First-principles data

[vdW-DF-cx] Zr₄C₂SbAs (No. 187), neutral oxygen interstitial, 32-atom supercell: mean density of states in a window of roughly ±0.4 eV centred on EF = 0.409 states/eV per atom